Relaxed structures from a DFT study of the etch step (*O)3SiF + H2O(g) → (*O)2SiF(OH) + *OH (H2O breaking the Si-O back bond; biaxially strained by -4%) on α-cristobalite SiO2(101) with 4.9 single silanols per nm²

They can include metastable forms, forms that only their symmetry keeps from distorting, and reference structures, such as a clean host or a free molecule. Many lattices were held, and may come from another functional. Learned potentials proposed many of the starting structures, and made any amorphous part.

A slab (1 F, 15 H, 63 O and 32 Si atoms), relaxed in r2SCAN+rVV10 with the first 40 atoms held:
111
Lattice="12.3424 0 0 -1.9703 12.1841 0 0 0 20" pbc="T T F"
H 6.797 2.701 6
H 3.218 5.747 6
H -0.36 8.793 6
H 8.404 11.839 6
H 1.661 0.176 6.474
H 10.425 3.222 6.474
H 6.847 6.269 6.474
H 3.269 9.315 6.474
O 5.626 1.058 7.332
O 2.048 4.104 7.332
O 10.812 7.15 7.332
O 7.234 10.196 7.332
Si 6.325 2.44 7.355
Si 2.747 5.486 7.355
Si -0.831 8.532 7.355
Si 7.933 11.579 7.355
Si 2.164 0.283 7.843
O 8.896 0.497 7.774
Si 10.928 3.329 7.843
O 5.318 3.543 7.774
Si 7.35 6.375 7.843
O 1.74 6.589 7.774
Si 3.772 9.421 7.843
O 10.504 9.635 7.774
O 0 2.703 7.898
O 8.764 5.749 7.898
O 5.186 8.795 7.898
O 1.608 11.841 7.898
Si 5.022 0.016 8.345
O 2.288 1.766 8.29
Si 1.444 3.062 8.345
O 11.052 4.812 8.29
Si 10.209 6.108 8.345
O 7.474 7.858 8.29
Si 6.63 9.154 8.345
O 3.896 10.904 8.29
O 7.493 2.474 8.414
O 3.915 5.52 8.414
O 0.337 8.566 8.414
O 9.101 11.613 8.414
Si 8.746 1.62 8.92
Si 5.165 4.663 8.923
Si 1.587 7.709 8.925
Si 10.351 10.756 8.924
O 10.035 2.568 8.96
O 6.454 5.613 8.959
O 2.876 8.66 8.96
O -0.699 11.702 8.96
O 5.044 0.678 9.822
O 1.473 3.733 9.817
O 10.235 6.784 9.814
O 6.611 9.818 9.827
O 8.528 1.018 10.403
O 4.939 4.034 10.394
O 1.354 7.105 10.405
O 10.104 10.16 10.405
Si 4.326 0.413 11.232
O 0.086 1.986 11.191
Si 0.762 3.456 11.229
O 8.806 5.061 11.174
Si 9.514 6.515 11.223
O 1.664 11.135 11.21
O 5.238 8.097 11.255
Si 5.933 9.553 11.265
O 3.233 1.561 11.527
O -0.339 4.597 11.525
O 8.433 7.671 11.524
O 4.847 10.706 11.605
Si 9.086 1.197 11.917
Si 5.485 4.191 11.916
Si 1.897 7.232 11.931
Si 10.658 10.291 11.925
O 10.497 0.45 12.12
O 6.913 3.463 12.104
O 3.318 6.497 12.099
O -0.26 9.55 12.067
O 9.366 2.742 12.303
O 5.763 5.734 12.293
O 2.165 8.777 12.346
O -1.391 11.831 12.338
O 5.407 0.53 12.437
Si 11.999 0.973 12.386
O 1.84 3.563 12.437
Si 8.398 4.037 12.365
O 10.594 6.594 12.431
Si 4.81 7.037 12.412
O 7.041 9.668 12.441
Si 1.23 10.089 12.367
Si 3.095 2.599 12.77
Si -0.495 5.63 12.768
Si 8.281 8.69 12.781
Si 4.727 11.812 12.775
O 8.011 0.534 12.922
O 4.424 3.497 12.919
O 0.828 6.539 12.926
O 9.609 9.597 12.935
O -0.199 1.741 13.817
O 8.533 4.797 13.802
O 1.353 10.863 13.803
O 4.889 7.697 13.881
O 2.703 1.786 14.127
O 11.45 4.814 14.122
O 7.893 7.87 14.129
H 3.032 0.877 14.203
H 0.702 1.718 14.186
H -0.603 3.889 14.178
H 9.432 4.772 14.175
H 8.143 6.933 14.166
H 5.775 7.848 14.244
F 4.461 11.109 14.165
H 2.002 10.508 14.42

A slab (1 F, 17 H, 64 O and 32 Si atoms), relaxed in r2SCAN+rVV10 with the first 40 atoms held:
114
Lattice="12.3424 0 0 -1.9703 12.1841 0 0 0 25" pbc="T T F"
H 6.797 2.701 6
H 3.218 5.747 6
H -0.36 8.793 6
H 8.404 11.839 6
H 1.661 0.176 6.474
H 10.425 3.222 6.474
H 6.847 6.269 6.474
H 3.269 9.315 6.474
O 5.626 1.058 7.332
O 2.048 4.104 7.332
O 10.812 7.15 7.332
O 7.234 10.196 7.332
Si 6.325 2.44 7.355
Si 2.747 5.486 7.355
Si -0.831 8.532 7.355
Si 7.933 11.579 7.355
Si 2.164 0.283 7.843
O 8.896 0.497 7.774
Si 10.928 3.329 7.843
O 5.318 3.543 7.774
Si 7.35 6.375 7.843
O 1.74 6.589 7.774
Si 3.772 9.421 7.843
O 10.504 9.635 7.774
O 0 2.703 7.898
O 8.764 5.749 7.898
O 5.186 8.795 7.898
O 1.608 11.841 7.898
Si 5.022 0.016 8.345
O 2.288 1.766 8.29
Si 1.444 3.062 8.345
O 11.052 4.812 8.29
Si 10.209 6.108 8.345
O 7.474 7.858 8.29
Si 6.63 9.154 8.345
O 3.896 10.904 8.29
O 7.493 2.474 8.414
O 3.915 5.52 8.414
O 0.337 8.566 8.414
O 9.101 11.613 8.414
Si 8.747 1.621 8.917
Si 5.165 4.663 8.924
Si 1.586 7.709 8.923
Si 10.35 10.755 8.924
O 10.035 2.569 8.959
O 6.454 5.614 8.959
O 2.877 8.657 8.961
O -0.7 11.702 8.96
O 5.051 0.667 9.827
O 1.475 3.731 9.818
O 10.237 6.785 9.814
O 6.607 9.817 9.829
O 8.534 1.016 10.398
O 4.941 4.048 10.401
O 1.346 7.093 10.397
O 10.094 10.158 10.403
Si 4.332 0.4 11.239
O 0.1 1.972 11.188
Si 0.769 3.445 11.232
O 8.793 5.068 11.167
Si 9.513 6.515 11.22
O 1.667 11.129 11.222
O 5.239 8.102 11.267
Si 5.936 9.56 11.269
O 3.244 1.558 11.521
O -0.338 4.58 11.529
O 8.433 7.673 11.52
O 4.852 10.71 11.623
Si 9.101 1.209 11.905
Si 5.482 4.192 11.926
Si 1.881 7.227 11.922
Si 10.666 10.275 11.919
O -0.256 9.528 12.034
O 10.504 0.452 12.113
O 6.913 3.471 12.11
O 3.306 6.489 12.091
O 9.379 2.755 12.282
O 5.75 5.738 12.322
O 2.163 8.764 12.339
O -1.387 11.814 12.335
O 5.411 0.528 12.448
Si 12.011 0.96 12.382
O 1.845 3.548 12.442
Si 8.401 4.042 12.361
O 10.59 6.581 12.431
Si 4.79 7.035 12.403
O 7.046 9.673 12.442
Si 1.225 10.085 12.386
Si 3.1 2.582 12.773
Si -0.499 5.617 12.768
Si 8.283 8.689 12.778
Si 4.744 11.832 12.78
O 8.021 0.563 12.912
O 4.424 3.49 12.926
O 0.823 6.528 12.922
O 9.618 9.582 12.936
O -0.19 1.725 13.815
O 8.541 4.795 13.8
O 1.357 10.82 13.819
O 4.85 7.713 13.883
O 2.716 1.754 14.122
O 11.446 4.804 14.123
O 7.863 7.865 14.117
H 3.035 0.839 14.19
H 0.711 1.698 14.187
H -0.601 3.882 14.183
H 9.442 4.767 14.171
H 8.14 6.936 14.17
H 5.745 7.843 14.238
F 4.552 11.148 14.192
H 1.857 10.278 14.493
H 3.385 8.727 14.856
O 2.833 9.287 15.428
H 3.468 9.901 15.812

A slab (1 F, 17 H, 64 O and 32 Si atoms), relaxed in r2SCAN+rVV10 with the first 40 atoms held:
114
Lattice="12.3424 0 0 -1.9703 12.1841 0 0 0 25" pbc="T T F"
H 6.797 2.701 6
H 3.218 5.747 6
H -0.36 8.793 6
H 8.404 11.839 6
H 1.661 0.176 6.474
H 10.425 3.222 6.474
H 6.847 6.269 6.474
H 3.269 9.315 6.474
O 5.626 1.058 7.332
O 2.048 4.104 7.332
O 10.812 7.15 7.332
O 7.234 10.196 7.332
Si 6.325 2.44 7.355
Si 2.747 5.486 7.355
Si -0.831 8.532 7.355
Si 7.933 11.579 7.355
Si 2.164 0.283 7.843
O 8.896 0.497 7.774
Si 10.928 3.329 7.843
O 5.318 3.543 7.774
Si 7.35 6.375 7.843
O 1.74 6.589 7.774
Si 3.772 9.421 7.843
O 10.504 9.635 7.774
O 0 2.703 7.898
O 8.764 5.749 7.898
O 5.186 8.795 7.898
O 1.608 11.841 7.898
Si 5.022 0.016 8.345
O 2.288 1.766 8.29
Si 1.444 3.062 8.345
O 11.052 4.812 8.29
Si 10.209 6.108 8.345
O 7.474 7.858 8.29
Si 6.63 9.154 8.345
O 3.896 10.904 8.29
O 7.493 2.474 8.414
O 3.915 5.52 8.414
O 0.337 8.566 8.414
O 9.101 11.613 8.414
Si 8.746 1.621 8.919
Si 5.165 4.664 8.924
Si 1.586 7.709 8.922
Si 10.35 10.755 8.924
O 10.035 2.569 8.959
O 6.454 5.614 8.959
O 2.878 8.657 8.961
O -0.7 11.702 8.96
O 5.049 0.674 9.823
O 1.475 3.732 9.818
O 10.237 6.786 9.814
O 6.613 9.817 9.827
O 8.53 1.021 10.402
O 4.939 4.054 10.403
O 1.348 7.089 10.396
O 10.096 10.158 10.403
Si 4.329 0.413 11.235
O 0.09 1.982 11.192
Si 0.767 3.451 11.232
O 8.797 5.066 11.169
Si 9.511 6.517 11.219
O 1.651 11.148 11.215
O 5.232 8.109 11.263
Si 5.932 9.566 11.263
O 3.246 1.576 11.517
O -0.333 4.595 11.525
O 8.43 7.673 11.518
O 4.851 10.721 11.597
Si 9.088 1.206 11.915
Si 5.477 4.203 11.928
Si 1.882 7.242 11.92
Si 10.662 10.282 11.921
O -0.259 9.538 12.048
O 10.496 0.456 12.122
O 6.907 3.48 12.115
O 3.303 6.503 12.11
O 9.365 2.753 12.298
O 5.747 5.749 12.324
O 2.163 8.783 12.315
O -1.395 11.823 12.335
O 5.407 0.532 12.443
Si 12.002 0.968 12.385
O 1.84 3.556 12.445
Si 8.396 4.045 12.365
O 10.588 6.588 12.431
Si 4.791 7.049 12.408
O 7.039 9.673 12.441
Si 1.224 10.101 12.38
Si 3.098 2.592 12.773
Si -0.497 5.629 12.765
Si 8.278 8.691 12.775
Si 4.731 11.82 12.778
O 8.009 0.552 12.918
O 4.418 3.507 12.929
O 0.819 6.551 12.927
O 9.612 9.587 12.935
O -0.191 1.735 13.817
O 8.537 4.808 13.8
O 1.368 10.842 13.81
O 4.865 7.733 13.886
O 2.713 1.765 14.122
O 11.458 4.814 14.123
O 7.868 7.864 14.115
H 3.055 0.859 14.204
H 0.711 1.702 14.185
H -0.6 3.887 14.172
H 9.437 4.779 14.172
H 8.13 6.93 14.154
H 5.765 7.87 14.23
F 4.517 11.097 14.161
H 1.864 10.307 14.487
H 3.506 8.843 14.865
O 2.768 9.201 15.388
H 2.292 8.428 15.705

A slab (1 F, 17 H, 64 O and 32 Si atoms), relaxed in r2SCAN+rVV10 with the first 40 atoms held:
114
Lattice="12.3424 0 0 -1.9703 12.1841 0 0 0 25" pbc="T T F"
H 6.797 2.701 6
H 3.218 5.747 6
H -0.36 8.793 6
H 8.404 11.839 6
H 1.661 0.176 6.474
H 10.425 3.222 6.474
H 6.847 6.269 6.474
H 3.269 9.315 6.474
O 5.626 1.058 7.332
O 2.048 4.104 7.332
O 10.812 7.15 7.332
O 7.234 10.196 7.332
Si 6.325 2.44 7.355
Si 2.747 5.486 7.355
Si -0.831 8.532 7.355
Si 7.933 11.579 7.355
Si 2.164 0.283 7.843
O 8.896 0.497 7.774
Si 10.928 3.329 7.843
O 5.318 3.543 7.774
Si 7.35 6.375 7.843
O 1.74 6.589 7.774
Si 3.772 9.421 7.843
O 10.504 9.635 7.774
O 0 2.703 7.898
O 8.764 5.749 7.898
O 5.186 8.795 7.898
O 1.608 11.841 7.898
Si 5.022 0.016 8.345
O 2.288 1.766 8.29
Si 1.444 3.062 8.345
O 11.052 4.812 8.29
Si 10.209 6.108 8.345
O 7.474 7.858 8.29
Si 6.63 9.154 8.345
O 3.896 10.904 8.29
O 7.493 2.474 8.414
O 3.915 5.52 8.414
O 0.337 8.566 8.414
O 9.101 11.613 8.414
Si 8.749 1.621 8.92
Si 5.166 4.663 8.922
Si 1.586 7.706 8.92
Si 10.35 10.756 8.921
O 10.036 2.57 8.959
O 6.454 5.614 8.957
O 2.872 8.663 8.962
O -0.697 11.699 8.962
O 4.999 0.657 9.841
O 1.479 3.756 9.8
O 10.248 6.792 9.81
O 6.62 9.829 9.823
O 8.555 1.018 10.407
O 4.955 4.031 10.393
O 1.358 7.058 10.38
O 10.091 10.153 10.396
O 0.162 1.979 11.191
Si 0.785 3.471 11.217
O 8.825 5.068 11.165
Si 9.535 6.519 11.221
O 5.238 8.123 11.242
Si 4.343 0.46 11.299
Si 5.952 9.568 11.266
O 1.681 11.186 11.377
O -0.35 4.582 11.511
O 8.453 7.673 11.524
O 3.271 1.613 11.634
O 4.878 10.728 11.621
Si 9.146 1.209 11.909
Si 5.523 4.217 11.904
Si 1.921 7.188 11.895
Si 10.675 10.271 11.903
O -0.254 9.494 12.001
O 10.559 0.469 12.109
O 6.942 3.47 12.096
O 3.351 6.469 12.061
O 5.821 5.767 12.244
O 9.408 2.757 12.288
O 2.183 8.738 12.278
O -1.347 11.803 12.315
Si 12.072 0.964 12.383
O 1.87 3.652 12.401
Si 8.428 4.042 12.356
O 10.615 6.592 12.43
Si 4.831 7.04 12.383
O 7.063 9.668 12.44
Si 1.223 10.025 12.386
O 5.48 0.583 12.452
Si 3.112 2.71 12.835
Si -0.479 5.615 12.756
Si 8.303 8.689 12.782
Si 4.787 11.844 12.78
O 8.083 0.546 12.927
O 4.468 3.578 12.942
O 0.854 6.515 12.907
O 9.635 9.591 12.936
O -0.109 1.721 13.813
O 8.561 4.796 13.796
O 4.893 7.681 13.862
O 1.299 10.616 13.912
O 11.47 4.81 14.117
O 7.918 7.868 14.13
H 0.805 1.746 14.167
O 2.666 2.059 14.238
H -0.553 3.897 14.195
H 9.461 4.768 14.168
H 8.16 6.929 14.159
H 5.773 7.836 14.234
F 4.535 11.175 14.191
H 1.16 9.964 14.607
H 3.307 1.515 14.778
H 2.165 11.876 14.926
O 4.238 0.442 15.539
H 5.186 0.589 15.605

A slab (1 F, 17 H, 64 O and 32 Si atoms), relaxed in r2SCAN+rVV10 with the first 40 atoms held:
114
Lattice="12.3424 0 0 -1.9703 12.1841 0 0 0 25" pbc="T T F"
H 6.797 2.701 6
H 3.218 5.747 6
H -0.36 8.793 6
H 8.404 11.839 6
H 1.661 0.176 6.474
H 10.425 3.222 6.474
H 6.847 6.269 6.474
H 3.269 9.315 6.474
O 5.626 1.058 7.332
O 2.048 4.104 7.332
O 10.812 7.15 7.332
O 7.234 10.196 7.332
Si 6.325 2.44 7.355
Si 2.747 5.486 7.355
Si -0.831 8.532 7.355
Si 7.933 11.579 7.355
Si 2.164 0.283 7.843
O 8.896 0.497 7.774
Si 10.928 3.329 7.843
O 5.318 3.543 7.774
Si 7.35 6.375 7.843
O 1.74 6.589 7.774
Si 3.772 9.421 7.843
O 10.504 9.635 7.774
O 0 2.703 7.898
O 8.764 5.749 7.898
O 5.186 8.795 7.898
O 1.608 11.841 7.898
Si 5.022 0.016 8.345
O 2.288 1.766 8.29
Si 1.444 3.062 8.345
O 11.052 4.812 8.29
Si 10.209 6.108 8.345
O 7.474 7.858 8.29
Si 6.63 9.154 8.345
O 3.896 10.904 8.29
O 7.493 2.474 8.414
O 3.915 5.52 8.414
O 0.337 8.566 8.414
O 9.101 11.613 8.414
Si 8.747 1.621 8.917
Si 5.165 4.663 8.924
Si 1.586 7.709 8.923
Si 10.35 10.755 8.924
O 10.035 2.569 8.959
O 6.454 5.614 8.959
O 2.878 8.657 8.961
O -0.7 11.701 8.96
O 5.053 0.669 9.826
O 1.476 3.731 9.818
O 10.238 6.785 9.814
O 6.608 9.817 9.829
O 8.533 1.017 10.399
O 4.941 4.048 10.401
O 1.345 7.096 10.398
O 10.094 10.158 10.403
Si 4.333 0.401 11.236
O 0.098 1.973 11.188
Si 0.769 3.445 11.231
O 8.794 5.065 11.165
Si 9.513 6.513 11.219
O 1.668 11.129 11.217
O 5.239 8.101 11.265
Si 5.936 9.559 11.269
O 3.244 1.557 11.517
O -0.336 4.582 11.528
O 8.432 7.67 11.519
O 4.854 10.711 11.621
Si 9.098 1.208 11.907
Si 5.48 4.191 11.927
Si 1.88 7.23 11.924
Si 10.665 10.275 11.919
O -0.255 9.53 12.033
O 10.502 0.452 12.115
O 6.912 3.471 12.111
O 3.304 6.491 12.093
O 9.376 2.755 12.286
O 5.747 5.737 12.324
O 2.163 8.767 12.341
O -1.39 11.814 12.336
O 5.41 0.527 12.447
Si 12.009 0.961 12.382
O 1.845 3.546 12.443
Si 8.4 4.042 12.36
O 10.588 6.579 12.431
Si 4.789 7.036 12.403
O 7.046 9.67 12.443
Si 1.226 10.088 12.383
Si 3.1 2.578 12.771
Si -0.499 5.617 12.768
Si 8.283 8.686 12.777
Si 4.743 11.829 12.781
O 8.018 0.563 12.913
O 4.423 3.488 12.926
O 0.821 6.531 12.924
O 9.618 9.58 12.936
O -0.189 1.728 13.814
O 8.54 4.8 13.797
O 1.359 10.831 13.812
O 4.852 7.717 13.881
O 2.715 1.747 14.119
O 11.446 4.801 14.122
O 7.866 7.861 14.117
H 3.034 0.831 14.184
H 0.712 1.699 14.184
H -0.604 3.878 14.178
H 9.441 4.773 14.167
H 8.137 6.93 14.164
H 5.749 7.849 14.232
F 4.548 11.142 14.19
H 1.856 10.29 14.488
H 3.38 8.733 14.841
O 2.806 9.265 15.418
H 3.425 9.849 15.87

A slab (1 F, 17 H, 64 O and 32 Si atoms), relaxed in r2SCAN+rVV10 with the first 40 atoms held:
114
Lattice="12.3424 0 0 -1.9703 12.1841 0 0 0 25" pbc="T T F"
H 6.797 2.701 6
H 3.218 5.747 6
H -0.36 8.793 6
H 8.404 11.839 6
H 1.661 0.176 6.474
H 10.425 3.222 6.474
H 6.847 6.269 6.474
H 3.269 9.315 6.474
O 5.626 1.058 7.332
O 2.048 4.104 7.332
O 10.812 7.15 7.332
O 7.234 10.196 7.332
Si 6.325 2.44 7.355
Si 2.747 5.486 7.355
Si -0.831 8.532 7.355
Si 7.933 11.579 7.355
Si 2.164 0.283 7.843
O 8.896 0.497 7.774
Si 10.928 3.329 7.843
O 5.318 3.543 7.774
Si 7.35 6.375 7.843
O 1.74 6.589 7.774
Si 3.772 9.421 7.843
O 10.504 9.635 7.774
O 0 2.703 7.898
O 8.764 5.749 7.898
O 5.186 8.795 7.898
O 1.608 11.841 7.898
Si 5.022 0.016 8.345
O 2.288 1.766 8.29
Si 1.444 3.062 8.345
O 11.052 4.812 8.29
Si 10.209 6.108 8.345
O 7.474 7.858 8.29
Si 6.63 9.154 8.345
O 3.896 10.904 8.29
O 7.493 2.474 8.414
O 3.915 5.52 8.414
O 0.337 8.566 8.414
O 9.101 11.613 8.414
Si 8.741 1.617 8.924
Si 5.165 4.665 8.925
Si 1.586 7.711 8.926
Si 10.352 10.756 8.926
O 10.033 2.562 8.964
O 6.455 5.613 8.958
O 2.877 8.66 8.957
O -0.699 11.704 8.957
O 5.08 0.651 9.839
O 1.451 3.742 9.811
O 10.21 6.789 9.814
O 6.692 9.813 9.816
O 8.468 0.999 10.404
O 4.932 4.065 10.406
O 1.344 7.124 10.41
O 10.126 10.165 10.411
H 4.938 11.498 10.782
Si 4.321 0.455 11.25
O -0.003 2.034 11.176
Si 0.708 3.488 11.213
O 8.737 5.11 11.188
Si 9.467 6.555 11.22
O 5.198 8.112 11.203
Si 5.894 9.57 11.194
O 4.746 10.712 11.312
O 1.655 11.184 11.258
O 3.208 1.612 11.458
O -0.372 4.653 11.493
O 8.398 7.729 11.505
Si 9.01 1.21 11.932
Si 5.434 4.231 11.943
Si 1.86 7.278 11.944
Si 10.628 10.343 11.946
O 10.426 0.474 12.127
O 3.282 6.547 12.135
O 6.859 3.503 12.155
O -0.287 9.63 12.17
O 9.301 2.767 12.262
O 5.711 5.776 12.335
O -1.451 11.894 12.329
Si 11.923 1.023 12.377
O 1.779 3.575 12.425
Si 8.353 4.074 12.378
O 10.546 6.631 12.429
Si 4.776 7.094 12.398
O 2.133 8.821 12.351
O 6.934 9.698 12.432
Si 1.22 10.15 12.43
O 5.362 0.68 12.457
Si 3.042 2.611 12.734
Si -0.536 5.668 12.752
Si 8.211 8.751 12.756
O 7.959 0.549 12.949
O 4.35 3.538 12.916
O 0.78 6.582 12.924
O 9.53 9.668 12.921
Si 6.487 0.33 13.553
O -0.272 1.799 13.804
O 8.524 4.815 13.816
O 4.905 7.865 13.821
H 4.627 10.256 13.907
O 1.372 10.898 13.871
O 2.64 1.769 14.07
H 11.704 3.906 14.144
O 11.411 4.831 14.093
O 7.825 7.923 14.104
H 2.948 0.853 14.151
H 0.629 1.762 14.173
H 9.432 4.791 14.171
H 8.139 7.008 14.175
H 5.801 7.873 14.201
H 2.256 10.818 14.271
O 4.254 11.075 14.256
F 6.275 1.366 14.722

A slab (1 F, 17 H, 64 O and 32 Si atoms), relaxed in r2SCAN+rVV10 with the first 40 atoms held:
114
Lattice="12.3424 0 0 -1.9703 12.1841 0 0 0 25" pbc="T T F"
H 6.797 2.701 6
H 3.218 5.747 6
H -0.36 8.793 6
H 8.404 11.839 6
H 1.661 0.176 6.474
H 10.425 3.222 6.474
H 6.847 6.269 6.474
H 3.269 9.315 6.474
O 5.626 1.058 7.332
O 2.048 4.104 7.332
O 10.812 7.15 7.332
O 7.234 10.196 7.332
Si 6.325 2.44 7.355
Si 2.747 5.486 7.355
Si -0.831 8.532 7.355
Si 7.933 11.579 7.355
Si 2.164 0.283 7.843
O 8.896 0.497 7.774
Si 10.928 3.329 7.843
O 5.318 3.543 7.774
Si 7.35 6.375 7.843
O 1.74 6.589 7.774
Si 3.772 9.421 7.843
O 10.504 9.635 7.774
O 0 2.703 7.898
O 8.764 5.749 7.898
O 5.186 8.795 7.898
O 1.608 11.841 7.898
Si 5.022 0.016 8.345
O 2.288 1.766 8.29
Si 1.444 3.062 8.345
O 11.052 4.812 8.29
Si 10.209 6.108 8.345
O 7.474 7.858 8.29
Si 6.63 9.154 8.345
O 3.896 10.904 8.29
O 7.493 2.474 8.414
O 3.915 5.52 8.414
O 0.337 8.566 8.414
O 9.101 11.613 8.414
Si 8.742 1.615 8.925
Si 5.168 4.664 8.923
Si 1.585 7.709 8.929
Si 10.347 10.757 8.919
O 10.033 2.566 8.957
O 6.457 5.611 8.958
O 2.877 8.666 8.971
O -0.696 11.697 8.962
O 5.051 0.657 9.835
O 1.47 3.715 9.826
O 10.228 6.781 9.817
O 6.642 9.817 9.818
O 8.505 1.002 10.397
O 4.943 4.054 10.402
O 1.356 7.116 10.414
O 10.066 10.164 10.391
O 0.041 1.96 11.173
Si 0.742 3.417 11.227
O 8.796 5.058 11.177
Si 9.505 6.511 11.227
O 5.328 7.963 11.153
Si 5.904 9.481 11.209
H 3.797 10.132 11.22
Si 4.38 0.403 11.273
O 1.782 11.092 11.283
O 3.203 1.497 11.527
O -0.34 4.572 11.528
O 8.423 7.668 11.528
O 4.658 10.483 11.486
Si 9.047 1.165 11.916
Si 5.493 4.172 11.925
Si 1.887 7.231 11.947
Si 10.637 10.278 11.902
O -0.276 9.537 11.973
O 10.461 0.407 12.099
O 6.918 3.44 12.098
O 3.322 6.513 12.091
O 9.37 2.718 12.272
O -1.408 11.816 12.337
Si 11.955 0.942 12.363
O 1.812 3.472 12.449
Si 8.408 4.014 12.359
O 5.752 5.696 12.384
O 10.593 6.58 12.429
Si 4.829 7.02 12.379
O 2.13 8.771 12.397
O 6.978 9.673 12.405
Si 1.183 10.083 12.417
O 5.408 0.63 12.479
Si 3.105 2.554 12.753
Si -0.502 5.609 12.767
Si 8.236 8.715 12.758
O 8.003 0.524 12.941
O 4.416 3.47 12.903
O 0.829 6.506 12.927
O 9.578 9.603 12.917
Si 6.545 0.298 13.576
O -0.249 1.717 13.797
O 8.537 4.763 13.8
O 4.91 7.827 13.781
H 4.484 10.25 13.91
O 1.2 10.758 13.878
H 0.932 11.68 13.98
O 2.834 1.729 14.146
O 11.444 4.792 14.12
O 7.834 7.912 14.116
H -0.618 3.865 14.167
H 9.432 4.737 14.181
H 8.13 6.993 14.191
H 5.795 7.897 14.176
H 0.597 1.606 14.253
O 4.415 11.096 14.364
F 6.324 1.401 14.694
H 3.51 1.82 14.828

A slab (1 F, 17 H, 64 O and 32 Si atoms), relaxed in r2SCAN+rVV10 with the first 40 atoms held:
114
Lattice="12.3424 0 0 -1.9703 12.1841 0 0 0 25" pbc="T T F"
H 6.797 2.701 6
H 3.218 5.747 6
H -0.36 8.793 6
H 8.404 11.839 6
H 1.661 0.176 6.474
H 10.425 3.222 6.474
H 6.847 6.268 6.474
H 3.269 9.315 6.474
O 5.626 1.058 7.332
O 2.048 4.104 7.332
O 10.812 7.15 7.332
O 7.234 10.196 7.332
Si 6.326 2.44 7.355
Si 2.747 5.486 7.355
Si -0.831 8.532 7.355
Si 7.933 11.578 7.355
Si 2.164 0.283 7.843
O 8.896 0.497 7.774
Si 10.928 3.329 7.843
O 5.318 3.543 7.774
Si 7.35 6.375 7.843
O 1.74 6.589 7.774
Si 3.772 9.421 7.843
O 10.504 9.635 7.774
O 0 2.703 7.898
O 8.764 5.749 7.898
O 5.186 8.795 7.898
O 1.608 11.841 7.898
Si 5.022 0.016 8.345
O 2.288 1.766 8.29
Si 1.444 3.062 8.345
O 11.052 4.812 8.29
Si 10.209 6.108 8.345
O 7.474 7.858 8.29
Si 6.63 9.154 8.345
O 3.896 10.904 8.29
O 7.493 2.474 8.414
O 3.915 5.52 8.414
O 0.337 8.566 8.414
O 9.101 11.612 8.414
Si 8.741 1.616 8.925
Si 5.166 4.663 8.927
Si 1.585 7.709 8.926
Si 10.352 10.757 8.924
O 10.032 2.566 8.958
O 6.456 5.611 8.958
O 2.877 8.667 8.972
O -0.696 11.702 8.96
O 5.05 0.674 9.825
O 1.457 3.735 9.815
O 10.211 6.774 9.821
O 6.643 9.813 9.819
O 8.493 1.004 10.397
O 4.936 4.059 10.408
O 1.346 7.114 10.407
O 10.128 10.161 10.407
Si 4.347 0.443 11.248
O 0 2.013 11.17
Si 0.714 3.465 11.213
O 8.759 5.074 11.204
Si 9.48 6.525 11.232
O 5.318 7.957 11.151
Si 5.89 9.477 11.202
H 3.787 10.14 11.157
O 1.772 11.119 11.264
O 3.172 1.53 11.485
O -0.362 4.631 11.5
O 8.411 7.699 11.522
O 4.639 10.482 11.46
Si 9.019 1.166 11.921
Si 5.446 4.163 11.949
Si 1.876 7.243 11.937
Si 10.637 10.336 11.939
O 10.441 0.434 12.117
O 6.878 3.443 12.133
O 3.303 6.517 12.1
O -0.269 9.625 12.145
O 9.315 2.719 12.293
O 2.152 8.791 12.343
O -1.432 11.882 12.331
Si 11.927 1.003 12.373
O 1.788 3.541 12.426
Si 8.366 4.026 12.383
O 5.716 5.688 12.408
O 10.565 6.61 12.437
Si 4.811 7.022 12.382
O 6.948 9.685 12.41
Si 1.235 10.122 12.437
O 5.375 0.69 12.456
Si 3.032 2.556 12.744
Si -0.522 5.642 12.761
Si 8.223 8.742 12.755
O 7.978 0.471 12.927
O 4.361 3.453 12.906
O 0.801 6.555 12.924
O 9.548 9.652 12.917
Si 6.505 0.323 13.54
O -0.273 1.781 13.799
O 8.515 4.771 13.823
O 4.903 7.852 13.774
H 4.561 10.269 13.86
O 1.374 10.867 13.876
O 2.621 1.741 14.093
H -0.625 3.879 14.147
O 11.434 4.807 14.104
O 7.824 7.938 14.113
H 2.921 0.823 14.18
H 0.626 1.738 14.174
H 9.415 4.742 14.193
H 8.143 7.027 14.205
H 5.79 7.888 14.172
H 2.273 10.84 14.256
O 4.228 11.082 14.263
F 6.337 1.38 14.698
